Simulation summary

compound; symmetry; case; functional; remark; result
hydroxylated anatase TiO2(001) at a terminal OH coverage of 4.7 nm⁻²; -; "Ti atom (in C6H15O3Ti; bonded to 3 O, and to 2 O of the surface) of the adsorbed product of the step O-H* + Ti(OEt)4 → O-Ti(OEt)3* + EtOH, coverage 0.78 × 10¹⁴ cm⁻²"; HSE06 ΔSCF on r2SCAN+rVV10 geometries; "its lab check passed, but had no case like this; the real surface's full reconstruction is left out; the product may have lower forms; less sure for a transition metal in a compound"; ΔBE(Ti 2p3/2) vs. the substrate peak -0.72 eV
Ir(CH2CHCH2)(CO)3 adsorbed on Ir(111) precovered with 5.6 CO per nm²; -; 1.61 nm² cell; r2SCAN+rVV10//rev-vdW-DF2; "the same calculation in rev-vdW-DF2 missed its lab check on clean surfaces; a bond is so stretched that an adsorbate may be little more than its pieces; a ligand is bound by another atom than usual; an adsorbed state may be short-lived; it may split as it lands"; ΔE_ads relative to the clean surface (positive = weaker adsorption) 0.64 eV
HfO2(-111) (monoclinic, fluorinated surface, 18.3 F/nm²); -; "reaction Hf* + F* + CF3COOH(g) → Hf(CF3COO)* + HF(g) at a top Hf atom (originally bonded to 6 F; already out on the surface, 6.3 Å from its lattice site), restructured surface, 1.31 nm² supercell"; HSE06-D3(BJ)//r2SCAN+rVV10; "not checked against measurements; the surface has many rebuilt forms, and lower ones may exist; the surface is metastable, as it has a lower form"; reaction energy of ligand uptake -0.29 eV
initially clean β-Si3N4(10-10) surface after adsorption of 4.5 HBr molecules per nm²; -; surface unit cell of 1.32 nm²; HSE06//r2SCAN+rVV10; a rebuilt layer, which a real surface needn't reach; vacuum level shift relative to the unmodified surface, referenced to the electrostatic potential deep in the slab -0.50 eV
adsorbate-free Au(111) surface; -; ordered monolayer of the phosphonic acid C11H25O4P (R-PO(OH)2 → RPO3H* + ½ H2, R = 11-hydroxyundecyl), surface density 3.92 molecules per nm², 2 in each cell; rev-vdW-DF2; "this kind of calculation missed its lab check; without the herringbone reconstruction"; monolayer thickness d between the uppermost atoms of the uncoated substrate and of the molecules, neglecting H 13.6 angstrom
hydrolysis of the Ge–O bond in the SiGe cluster model GeH2(SiH3)-OH by H2O in aqueous solution; -; associative pathway in pure water, 3 extra explicit H2O; ωB97M-V/SMD//B3LYP-D4; "this method missed its lab check; the change with temperature is unreliable"; "Gibbs free energy barrier at 80 °C (largest rise from the reactants or any preceding minimum) 112.8 kJ mol⁻¹; common logarithm of the transition-state theory (TST) rate per bond per second in pure water at 80 °C -3.8; Gibbs free energy barrier at 160 °C (largest rise from the reactants or any preceding minimum) 125.3 kJ mol⁻¹; common logarithm of the transition-state theory (TST) rate per bond per second in pure water at 160 °C -2.1"
amorphous phase of In-Ga-Zn-O with 2:1:2 cation stoichiometry; -; "Zn atom (bonded to 5 O; 3.29 Å from the defect) at an O vacancy holding two H (charge +2; as one H on metal and a hydroxyl; the missing O was bonded to 3 In and 1 Zn; nearest metals Zn at 1.9 Å, In at 2.1 Å, In at 2.2 Å, Ga at 3.7 Å and In at 3.8 Å)"; LAK on r2SCAN geometries; "such values missed their lab check; a learned potential made the glass"; ⁶⁷Zn quadrupolar coupling constant C_Q 12.1 MHz
grain-boundary Si in fcc Al (Σ13 symmetric tilt, plane (510), axis [001]); -; substitutional at Al site, 0.82 solute atoms/nm²; r2SCAN + Landauer transport; "this method missed its lab check on pure metals' clean boundaries; may not be converged"; "RA_doped − RA_clean -0.005 fΩ m²; area-normalized resistance 0.293 fΩ m²; R̄ 29.9 %; Landauer G/A 1.021 ×10¹⁵ S/m²"
second intermediate in the aqueous cleavage of the Sn-O bond of Sn(OH)3-OSn(OH)3 (a cluster model of SnO2) by HO2⁻ (keeping its O-O bond); -; "3 further explicit waters, etchant at 1 mol/L, a path on which the metal first binds the new group; at this point: with the bond whole and a new group other than water on the metal"; ωB97M-V/SMD//B3LYP-D4; -; Wiberg bond order (WBO) of the tin–oxygen bond to the leaving group 0.39
Si dangling bond (backed by three C) with B in place of the Si near the interface of nitrided SiO2 on the polar faces of 4H-SiC; -; interface 1 of nitrided SiO2 on Si-face 4H-SiC (0001), 0.7 Å into the 4H-SiC; HISS; "one site in one model; not checked against measurements"; passivation reaction energy (negative if exothermic) exchanging atoms with α-rhombohedral B and Si (Fermi level at mid-gap of 4H-SiC) -0.27 eV
alpha-Al2O3; R-3c; Y on Al's site next to Zr on Al's site, charge -1, spin 1, about C1 symmetry, nucleus: O with 2 Al at 1.73 to 1.81 Å, 1 Y at 2.10 Å and 1 Zr at 2.14 Å, 2.14 Å from the atom with the most spin; DD-PBE0 on HSE06 geometries; -; "isotropic hyperfine parameter a for ¹⁷O 3.27 MHz; uniaxial hyperfine constant b of the oxygen-17 nucleus (A∥ = a + 2b) 1.55 MHz; ¹⁷O nuclear quadrupole coupling e²Qq/h -2.58 MHz; site spin magnetisation (Voronoi-cell integration) 0.082 electrons"
In_Si close to the interface of the a-SiO2/a-InGaZnO4 heterostructure, model no. 2; -; site in the amorphous SiO2 film, 0.3 Å off interface 1, CN = 4 (O); TASK; "one site in one model; one charge is only metastable; includes a wider rearrangement of the stack; involves a charge at which the stack's own anions bond to each other; not converged with the cell's size; the same calculation in HSE06 missed its lab check"; ε(+1/0) − E_VBM, a-InGaZnO4 -0.93 eV
amorphous ternary oxide containing gallium and zinc in a mole ratio of 1 to 1; -; O atom (bonded to 3 Ga at 1.87 to 2.07 Å), defect-free, melt-quenched sample 4; r2SCAN meta-GGA; "such values missed their lab check; a learned potential made the glass"; "oxygen-17 quadrupolar coupling C_Q 5.09 MHz; quadrupolar asymmetry parameter ηQ 0.50"
one Nb atom on free-standing monolayer 1T-TiS2 with two S vacancies, one in each face and as close as they can be; -; -; HSE06+rVV10 on r2SCAN+rVV10 geometries; "not checked against measurements; the empty opening is metastable; assumes that the spin changes freely"; barrier to cross the sheet from its most stable binding site 0.98 eV
adsorbate-free Ta(110) surface; -; ordered monolayer of the carboxylic acid C13H10O2 (R-COOH → RCOO* + ½ H2, R = biphenyl-4-yl), surface density 3.72 molecules per nm², 2 in each cell; BEEF-vdW on rev-vdW-DF2 geometries; "this kind of calculation missed its lab check; such changes were mostly too negative; a carboxylate has bent over, and binds through its carbon too"; change in work function after coating (Δφ) -1.17 eV
BN; F-43m; Zn on B's site, charge +1, spin 1, about C3v symmetry, nucleus: N with 4 B at 1.55 to 1.57 Å, 2.38 Å from the atom with the most spin, mean of 3 alike; PBEsol on HSE06 geometries; -; "¹⁴N Fermi contact hyperfine constant 0.85 MHz; dipolar hyperfine coupling T of ¹⁴N (A∥ = A_iso + 2T) 0.95 MHz; e²Qq/h (¹⁴N) 0.27 MHz; site spin magnetisation (Voronoi-cell integration) 0.033 electrons"
α-cristobalite SiO2(101) with 4.9 single silanols per nm²; -; band of the Si-O stretch of O bonded to Si and Zr (one mode per cell) at the reacting site after the step O-SiMe3* + ZrCp(NMe2)3 → O-Zr(C5H5)(NMe2)2* + SiMe3(NMe2) (earlier: SiMe3(NMe2) binds at O-H and loses NMe2 as HNMe2), 1.6 nm² cell; r2SCAN+rVV10; "such values missed their lab check in r2SCAN+rVV10; the product may have lower forms"; "harmonic vibrational frequency 1042 cm⁻¹; harmonic frequency ω of the deuterated analog (D for H) 1040 cm⁻¹"
hexagonal La2O3; P-3m1; Al on La's site next to Ge on La's site, charge -1, C1 but nearly Cs symmetry, local vibrational mode: the 2nd highest of 4, mainly a stretch of O-Al; HSE06 at r2SCAN's lattice; its lab check passed, but had no case like this; harmonic frequency 668 cm⁻¹
monoclinic hafnium(IV) oxide; -; S–Cu defect pair (S_O–Cu_i), defect charge +1, O site with CN = 3, host d(O–Hf) = 2.04–2.14 Å; r2SCAN meta-GGA; "such values missed their lab check, which had only other elements; the frozen core may make Hf's shifts 10 to 20% too large"; "ΔEB(Hf 4f) w.r.t. perfect bulk (initial-state approx., 1 atom, 2.3 Å from defect center) 0.14 eV; ΔEB(Hf 4f) w.r.t. perfect bulk (initial-state approx., 1 atom, 2.4 Å from defect center) 0.13 eV; ΔEB(Hf 4f) w.r.t. perfect bulk (initial-state approx., 1 atom, 2.5 Å from defect center) 0.41 eV; ΔEB(Hf 4f) w.r.t. perfect bulk (initial-state approx., 1 atom, 3.6 Å from defect center) 0.20 eV; ΔEB(Hf 4f) w.r.t. perfect bulk (initial-state approx., 1 atom, 4.0 Å from defect center) 0.32 eV"
rutile TiO2 with 2 Ti replaced by Al and 1 oxygen vacancy in a supercell of 8 formula units; -; (101) film with 50% of its lattice mismatch to RuO2 taken up as strain, most stable arrangement identified, space group P1, axes as in ideal rutile; r2SCAN+rVV10; "not checked against measurements; the film keeps a shear from its dopants' order"; "length of lattice vector a 4.550 angstrom; b-axis lattice constant 4.501 angstrom; lattice parameter c 2.957 angstrom"
2D α-In2Se3-like AlInSeTe2 with the bottom-to-top atomic sequence Te-Al-Se-In-Te; -; fixed-lattice homogeneous reversal starting from fourfold metal below and sixfold above, s the path length over all atoms, polar form whose fourfold metal lies below; r2SCAN+rVV10; not checked against measurements; change in electrostatic potential from the vacuum below to the vacuum above at s = 4.61 Å along the path 1.32 V
C on O's site with added H near the interface of amorphous HfO2 on amorphous InGaZnO4; -; 0.9 Å into the amorphous InGaZnO4 from interface 1; HSE06 hybrid DFT; "one site in one model; includes a wider rearrangement of the stack; not checked against measurements"; "binding energy of H relative to a free H atom (positive if bound), charge state +2 before and after binding 0.92 eV; binding energy of H relative to a free H atom (positive if bound), charge state +1 before and after binding 2.51 eV; binding energy of H relative to a free H atom (positive if bound), charge state 0 before and after binding 1.71 eV; binding energy of H relative to a free H atom (positive if bound), charge state -1 before and after binding 4.24 eV"
gas-phase silylation Ni(CH2CHCH2)Cp + Si2Cl6 → Ni(SiCl3)Cp + SiCl3CH2CHCH2; -; -; ωB97M-V//ωB97X-D3(BJ); "not checked against measurements; a far lower saddle may exist"; relative enthalpy ΔH of the singlet TS in step 2 of 2 at 298 K (separated reactants as zero) 19.7 kJ mol⁻¹
SiH3SiHSiH3 adsorbed on Si-terminated NbSi2(10-12) precovered with 16.3 F per nm²; -; 1.53 nm² surface supercell; RPBE//rev-vdW-DF2; "the same calculation in rev-vdW-DF2 missed its lab check on clean surfaces; the surface itself rearranges; the layer rearranges into a lower form than its reference; an adsorbed state may be short-lived; the layer has a lower arrangement that the search missed; may include a further rebuilding of the surface"; ΔE_ads relative to the clean surface (positive = weaker adsorption) 1.30 eV
amorphous phase of In-Ga-Zn-O with 2:1:1 cation stoichiometry; -; "H atom (of a hydroxyl; nearest O at 0.975 and 1.91 Å; its O has Ga at 2.12 Å (which has 5 O), In at 2.15 Å (5 O), In at 2.27 Å (6 O)) at interstitial H (charge -1; as a hydroxyl; nearest metals In at 2.4 Å, Ga at 2.5 Å, In at 2.8 Å, In at 2.8 Å and In at 3.2 Å)"; LAK on r2SCAN geometries; "such values missed their lab check, which had only other elements; a learned potential made the glass; it may ionize in a larger cell; metals trap two of the electrons, and in HSE06 such forms are almost never as stable as charge +1; includes a lasting rearrangement of the glass"; "²H NMR quadrupolar coupling parameter C_Q 0.264 MHz; quadrupolar asymmetry parameter ηQ 0.04"
RhCl(PF3)2_ads + BH2_ads → Rh(PF3)2_ads + BH2Cl_ads over Rh(211); -; -; harmonic transition-state theory on RPBE//rev-vdW-DF2; "the barrier may be far too high, as the path may not begin at the reactant's lowest pose; the path may not begin at the reactant's pose; no saddle, as the path falls straight to the products"; log10(k_rev/s⁻¹) at 300 °C, per site at unit coverages 5.3
zincblende gallium monophosphide; F-43m; Pd substitutional on Ga (Pd_Ga), total magnetic moment 2 μB for q = -1 and 1 μB for q = -2; HISS; "the spin is unsure; such barriers missed their lab check, and real ones can be far lower"; Marcus barrier for electron capture in charge state -1 0.75 eV
SiCl4* → SiCl3* + Cl* on Si-terminated NiSi2(111) with 8.7 Cl nm⁻² preadsorbed; -; 1.15 nm² surface supercell; harmonic transition-state theory on rev-vdW-DF2; "this method missed its lab check on clean surfaces' barriers; the surface itself rearranges; the barrier may be too high, as the path starts above the reactants' lowest state; the layer rearranges into a higher form than its reference, and a lower one may exist; the barrier may be too low, as DFT didn't follow the whole path; may be too fast, as any rise to the separated fragments isn't counted"; "log10(kf/s⁻¹) at 200 °C -18.5; log10(kf/s⁻¹) at 300 °C -13.1; log10(kf/s⁻¹) at 400 °C -9.2"
bare molybdenum (110) substrate; -; "band of the C-O stretch of O bonded to C and two Mo (the 2nd highest in wavenumber of 3 such; one mode per cell) at the reacting site after the step Ru(dmbd)(CO)3 → Ru(dmbd)(CO)2* + CO* (dmbd = 2,3-dimethylbutadiene), 1.1 nm² supercell"; r2SCAN+rVV10; "not checked against measurements; the product may have lower forms"; infrared band strength per cell for out-of-plane polarisation 4.3 km/mol
Ru-substituted TiSi(210) (one Si replaced in the terminating Si/Ti plane); -; lattice parameters b < c < a; BEEF-vdW on rescaled rev-vdW-DF2 geometries; the same calculation in rev-vdW-DF2 missed its lab check on pure metals; "formation energy of substitutional Ru on the Si site (referenced to the elemental solids) 1.54 eV; E_seg (vs. equivalent site 5.0 Å deep, negative when this site is preferred) -0.02 eV"
amorphous Zr2Al2O7; -; reaction Al-O + H2 → Al-H + H-O of one molecule with one Al-O bond, at one 2.08 Å bond picked as typical, with the attacked Al bonded to 5 O, and the leaving O to 2 Al and 2 Zr at angles of 91°, 94° and 109° to the bond; r2SCAN+rVV10; "this method missed its lab check on reaction energies; a learned potential made the glass; other bonds change too; the search is unsure in glasses with a metal"; overall reaction energy from the free gas molecule and guest-free glass to the product (negative if downhill) 1.27 eV
N substituting for O near the a-HfO2/a-In3GaZn2O8 interface; -; a-In3GaZn2O8 side, 6.4 Å from interface 1, local coordination 1 Ga + 2 In + 1 Zn; HSE06 hybrid DFT; "one site in one model; includes a wider rearrangement of the stack; not converged with the cell's size; its depth differs with its charge; this method missed its lab check; includes rebonding"; "ε_vert(+5→+4) − E_VBM(a-In3GaZn2O8) 2.52 eV; Franck-Condon relaxation energy in charge state +4 after the vertical transition from +5 1.45 eV; ε_vert(+4→+5) − E_VBM(a-In3GaZn2O8) -0.16 eV; Franck-Condon relaxation energy in charge state +5 after the vertical transition from +4 1.23 eV; mass-weighted displacement ΔQ between charge states +5 and +4 5.0 amu^½ Å"